Computed values

Crystal & Case & Method & Remark & Binding energy to the surface (negative if bound) [eV] \\
\hline
HF adsorbed on α-cristobalite SiO2(101) with 4.9 Si-H per nm² & coverage 0.61 × 10¹⁴ cm⁻², molecular state & RPBE-D3//r²SCAN+rVV10 & not checked against measurements & -0.25 \\